Simulation summary

PdPtScSn (F-43m, #216) by optB86b-vdW => ΔEf -0.9 eV atom⁻¹
Ca2I6Pb (C2/m, #12) by MS1 (remark: doubtful: it includes the strain energy of another functional's geometry) => ΔEf -1.5 eV atom⁻¹
PtRu2 (P-6m2, #187) by PBEsol => ΔEf 0.0 eV atom⁻¹
As2CIn3Zr6 (Cm, #8) by r2SCAN => ΔEf -0.8 eV atom⁻¹
SbPO4 (antimony(III) phosphate) (Cmcm, #63) by HSE06 => ΔEf -2.0 eV atom⁻¹
Fe4Sn3 (I4/mmm, #139) by BLYP (remark: doubtful: it includes the strain energy of another functional's geometry) => ΔEf 0.3 eV atom⁻¹
AlCuInLiSe4 (I-4, #82) by r2SCAN => ΔEf -0.9 eV atom⁻¹
La2Al2Te (R-3m) by PET-MAD-S 1.6 (machine-learned potential) => ΔEf -1.1 eV atom⁻¹
wolframite-type scandium orthoniobate by vdW-DF2 => ΔEf -3.5 eV atom⁻¹
AlBi2Ga2InP2 (Amm2, #38) by optB86b-vdW (remark: doubtful: it includes the strain energy of another functional's geometry) => ΔEf -0.1 eV atom⁻¹
CaIn2PbBr6 (R3) by rev-vdW-DF2 (remark: doubtful: it includes the strain energy of another functional's geometry) => ΔEf -1.4 eV atom⁻¹
InKNbTe4Tl (I222, #23) by PBEsol => ΔEf -0.4 eV atom⁻¹
AlBi3Ga3N (Pmm2, #25) by PBEsol => ΔEf 0.0 eV atom⁻¹
Ag2BaCaCu2 (P-3m1, #164) by PBEsol => ΔEf -0.1 eV atom⁻¹
AlBi2In4Sb3 (P1, #1) by r2SCAN => ΔEf -0.2 eV atom⁻¹
Pb3S4Zn (Amm2, #38) by TPSS (remark: doubtful: it includes the strain energy of another functional's geometry) => ΔEf -0.5 eV atom⁻¹
BeCd2Te3 (Cmc21, #36) by PBEsol => ΔEf -0.4 eV atom⁻¹
Hg3MgS4 (I-42m, #121) by r2SCAN => ΔEf -0.6 eV atom⁻¹
Cu2Ti3 (I4/mmm, #139) by r2SCAN => ΔEf -0.1 eV atom⁻¹
CuAlS2 (copper aluminum sulfide) (P42/m, #84) by optPBE-vdW => ΔEf -0.9 eV atom⁻¹
Nb3Ta2Zr (P4/mmm, #123) by optB86b-vdW => ΔEf 0.0 eV atom⁻¹
Na3SSe3Ta (Cm, #8) by r²SCAN+D3(BJ) => ΔEf -1.2 eV atom⁻¹
BrCl3NaRbTl2 (Pm, #6) by LAK (remark: doubtful: it includes the strain energy of another functional's geometry) => ΔEf -1.7 eV atom⁻¹
Cu2VZn (P4/mmm, #123) by PBEsol => ΔEf 0.0 eV atom⁻¹
BaMgS2 (Pmmn, #59) by vdW-DF3-opt1 => ΔEf -2.0 eV atom⁻¹
Au5Ba2S6Y (C2/m, #12) by PBEsol => ΔEf -1.0 eV atom⁻¹
K2Cu2SeS (C2/m) by LDA (remark: doubtful: it includes the strain energy of another functional's geometry) => ΔEf -0.7 eV atom⁻¹
F3NSr3 (P21/m, #11) by PBEsol+D3 => ΔEf -3.0 eV atom⁻¹
AuCu6Si (P-6m2, #187) by AM05 => ΔEf -0.1 eV atom⁻¹
CdSe2TeZn2 (Cmc21, #36) by optB86b-vdW => ΔEf -0.5 eV atom⁻¹
AuInSn (Ima2, #46) by LDA (remark: doubtful: it includes the strain energy of another functional's geometry) => ΔEf -0.1 eV atom⁻¹
Sn5Ge4Si3 (P3m1) by LDA => ΔEf 0.1 eV atom⁻¹